DFT results

According to HSE06 on r2SCAN geometries, an In atom (bonded to 6 O; 3.48 Å from the defect) at an O vacancy (charge 0; the missing O was bonded to 2 In and 1 Ga; nearest metals Ga at 1.6 Å, In at 1.7 Å, In at 2.5 Å, In at 3.5 Å and In at 3.5 Å) in melt-quenched amorphous InGaZnO4 (quench rate 270 K/ps) (remark: such values missed their lab check, which had only other elements; a learned potential made the glass) has an indium-115 quadrupolar coupling C_Q of -218 MHz.